formula; system; theory; remark; E_des(etch product) [eV]
CrF3(01-12) at its fivefold site; reaction CrCl3* → Cr vacancy + CrCl3(g) at a top Cr atom (originally bonded to 5 F), 1.27 nm² cell; r2SCAN+rVV10; "not checked against measurements; a state may be metastable; includes a rearrangement of the surface"; 5.38
LiF (100); reaction Li(OH)* → Li vacancy + Li(OH)(g) at a top Li atom (originally bonded to 5 F), 1.18 nm² slab cell; RPBE//r2SCAN+rVV10; not checked against measurements; 2.95
(110)-oriented α-PdCl2; reaction Pd(CF3COO)* + Cl* → Pd vacancy + PdCl(CF3COO)(g) at a top Pd atom (originally bonded to 4 Cl), 1.55 nm² slab cell; RPBE//r2SCAN+rVV10; not checked against measurements; 2.04
α-AlF3(01-12) at its sixfold site; reaction Al(acnac)2* + F* → Al vacancy + AlF(acnac)2(g) (acnac = 4-iminopent-2-en-2-olate) at a top Al atom (originally bonded to 6 F), 1.92 nm² cell; r2SCAN+rVV10; "not checked against measurements; a state may be metastable"; 5.86
adatom-bearing Ni(111); reaction Ni(PF3)* → Ni(PF3)(g) at the added Ni atom (originally bonded to 3 Ni), 1.30 nm² slab cell; rev-vdW-DF2//r2SCAN+rVV10; "not checked against measurements; a state may be metastable"; 3.01
NiCl2(10-14) with one added NiCl2 unit; reaction Ni(NMe3)* + 2 Cl* → NiCl2(NMe3)(g) at the added Ni atom (originally bonded to 4 Cl), 1.44 nm² slab cell; ωB97M-V//r2SCAN+rVV10; not checked against measurements; 2.10
surface-fluorinated α-Al2O3(0001), 10.2 F nm⁻²; reaction Al(SCH3)3* → Al vacancy + Al(SCH3)3(g) at a top Al atom (originally bonded to 3 F and 3 O), reconstructed surface, 1.37 nm² cell; HSE06-D3(BJ)//r2SCAN+rVV10; "not checked against measurements; a state may be metastable; the surface has many rebuilt forms, and lower ones may exist"; 6.06
CdF2 (111); reaction Cd(OCH3)* + F* → Cd vacancy + CdF(OCH3)(g) at a top Cd atom (originally bonded to 7 F), 1.50 nm² slab cell; HSE06-D3(BJ)//r2SCAN+rVV10; "not checked against measurements; a state may be metastable"; 4.36
clean bixbyite Y2O3(111); reaction YCl3(N2H4)* + 3 H* (on O) → Y vacancy holding 3 H + YCl3(N2H4)(g) at a top Y atom (originally bonded to 5 O), 1.94 nm² slab cell; ωB97M-V//r2SCAN+rVV10; "not checked against measurements; a state may be metastable"; 7.22
SnO2(110) (rutile, fluorinated, F coverage 9.3 nm⁻²); reaction Sn(NH2)4* → Sn vacancy + Sn(NH2)4(g) at a top Sn atom (originally bonded to 5 O and 1 F), 1.29 nm² slab cell; RPBE//r2SCAN+rVV10; "not checked against measurements; a state is an ion pair, not a neutral adsorbed molecule; a state may be metastable; sensitive to the slab's thickness"; 2.19
LaCl3 (10-10); reaction La(OH)* + 2 Cl* → La vacancy + LaCl2(OH)(g) at a top La atom (originally bonded to 8 Cl), 1.96 nm² slab cell; r2SCAN+rVV10; not checked against measurements; 5.12
InF3(01-12); reaction In(SCH3)2* + F* → In vacancy + InF(SCH3)2(g) at a top In atom (originally bonded to 6 F), 1.17 nm² cell; HSE06-D3(BJ)//r2SCAN+rVV10; not checked against measurements; 4.42
β-PbF2 (111) surface; reaction Pb(TMEDA)* + 2 F* → Pb vacancy + PbF2(TMEDA)(g) (TMEDA = tetramethylethylenediamine) at a top Pb atom (originally bonded to 7 F), 1.35 nm² slab cell; HSE06-D3(BJ)//r2SCAN+rVV10; "not checked against measurements; the vacancy's form may be peculiar to r2SCAN+rVV10"; 2.99
unpassivated NiO(100) surface; reaction NiCl2(PMe3)* + 2 H* (on O) → Ni vacancy holding 2 H + NiCl2(PMe3)(g) at a top Ni atom (originally bonded to 5 O), 1.38 nm² slab cell; RPBE//r2SCAN+rVV10; "not checked against measurements; a structure isn't fully relaxed; another spin state is close in energy"; 0.49
fluorinated m-ZrO2(-111) with 18.0 F/nm²; "reaction Zr(SCH3)* + 3 F* → Zr vacancy + ZrF3(SCH3)(g) at a top Zr atom (originally bonded to 6 F; already out on the surface, 6.4 Å from its lattice site), reconstructed surface, 1.33 nm² cell"; ωB97M-V//r2SCAN+rVV10; "not checked against measurements; the surface has many rebuilt forms, and lower ones may exist; the surface is metastable, as it has a lower form"; 2.73
fluorinated bixbyite In2O3(111), with 3.4 F per nm²; reaction In(N2H4)* + 3 F* → In vacancy + InF3(N2H4)(g) at a top In atom (originally bonded to 3 O and 3 F), 1.78 nm² cell; RPBE//r2SCAN+rVV10; "not checked against measurements; a state may be metastable"; 2.87
β-ZrF4(100) + 1 ZrF4 unit; reaction Zr(CO)2* + 4 F* → ZrF4(CO)2(g) at the added Zr atom (originally bonded to 6 F), 1.54 nm² slab cell; r2SCAN+rVV10; not checked against measurements; 2.37
β-ZrF4(100) + 1 ZrF4 unit; reaction ZrH* + 3 F* → ZrHF3(g) at the added Zr atom (originally bonded to 6 F), 1.54 nm² slab cell; ωB97M-V//r2SCAN+rVV10; not checked against measurements; 1.89
SnF4 (001); reaction SnBr3* + F* → Sn vacancy + SnFBr3(g) at a top Sn atom (originally bonded to 6 F), 1.65 nm² slab cell; ωB97M-V//r2SCAN+rVV10; "not checked against measurements; a state may be metastable"; 2.07
delta-ZnCl2 (100); reaction Zn(PEt3)2* + 2 Cl* → Zn vacancy + ZnCl2(PEt3)2(g) at a top Zn atom (originally bonded to 4 Cl), 1.82 nm² slab cell; r2SCAN+rVV10; not checked against measurements; 2.20
CoCl2 (10-14); reaction Co(dmae)* + Cl* → Co vacancy + CoCl(dmae)(g) (dmae = 2-dimethylaminoethoxide) at a top Co atom (originally bonded to 5 Cl), 1.49 nm² slab cell; r2SCAN+rVV10; "not checked against measurements; its electronic state is in doubt"; 3.29
MgF2 (110); reaction Mg(NH2)2* → Mg vacancy + Mg(NH2)2(g) at a top Mg atom (originally bonded to 5 F), 1.58 nm² slab cell; HSE06-D3(BJ)//r2SCAN+rVV10; "not checked against measurements; a state may be metastable"; 5.02
SrF2 (111); reaction SrBr* + F* → Sr vacancy + SrFBr(g) at a top Sr atom (originally bonded to 7 F), 1.29 nm² slab cell; r2SCAN+rVV10; not checked against measurements; 6.64
Cl-terminated (-111) surface of monoclinic HfO2 with 9.2 Cl atoms per nm²; reaction Hf(OH)3* + Cl* → Hf vacancy + HfCl(OH)3(g) at a top Hf atom (originally bonded to 4 O and 3 Cl), 1.31 nm² slab cell; ωB97M-V//r2SCAN+rVV10; "not checked against measurements; a state may be metastable; includes the strain of a crowded layer; may include a rearrangement of the surface"; 4.02
NiF2 (110); reaction NiH2* → Ni vacancy + NiH2(g) at a top Ni atom (originally bonded to 5 F), 1.20 nm² slab cell; RPBE//r2SCAN+rVV10; "not checked against measurements; another spin state is close in energy"; 3.51
ZnF2 (101); reaction Zn(hfac)* + F* → Zn vacancy + ZnF(hfac)(g) at a top Zn atom (originally bonded to 5 F), 1.32 nm² slab cell; HSE06-D3(BJ)//r2SCAN+rVV10; not checked against measurements; 3.47
CoF2 (110); reaction Co(hfac)* + F* → Co vacancy + CoF(hfac)(g) at a top Co atom (originally bonded to 5 F), 1.25 nm² slab cell; rev-vdW-DF2//r2SCAN+rVV10; "not checked against measurements; its electronic state is in doubt"; 3.13
GaF3(01-12) at its sixfold site; reaction Ga(NMe2)* + 2 F* → Ga vacancy + GaF2(NMe2)(g) at a top Ga atom (originally bonded to 6 F), 2.01 nm² cell; rev-vdW-DF2//r2SCAN+rVV10; "not checked against measurements; a state may be metastable"; 3.66
CuCl (110); reaction Cu(dmpe)* + Cl* → Cu vacancy + CuCl(dmpe)(g) (dmpe = 1,2-bis(dimethylphosphino)ethane) at a top Cu atom (originally bonded to 3 Cl), 1.60 nm² slab cell; RPBE//r2SCAN+rVV10; "not checked against measurements; the whole slab distorted, so it may not be the real surface"; 0.10
amorphous SiO2 with 1.4 free OH per nm²; reaction Si(OiPr)4* + 4 H* (on O) → Si vacancy holding 4 H + Si(OiPr)4(g) at a top Si atom (originally bonded to 4 O), 1.45 nm² cell; rev-vdW-DF2//r2SCAN+rVV10; "not checked against measurements; a state may be metastable; another Si also takes a fifth neighbour, which the equation doesn't show; one patch of a glass that a learned potential made; the site is in a strained three-membered ring; the surface is metastable, as it has a lower form"; 1.16
hexacoordinate site on the (100) face of ScF3; reaction Sc(OCH3)2* + F* → Sc vacancy + ScF(OCH3)2(g) at a top Sc atom (originally bonded to 6 F), 1.62 nm² slab cell; rev-vdW-DF2//r2SCAN+rVV10; "not checked against measurements; includes a rearrangement of the surface; the vacancy's form may be peculiar to r2SCAN+rVV10"; 4.51
BaF2 (111); reaction Ba(py)* + 2 F* → Ba vacancy + BaF2(py)(g) (py = pyridine) at a top Ba atom (originally bonded to 7 F), 1.48 nm² slab cell; ωB97M-V//r2SCAN+rVV10; not checked against measurements; 6.00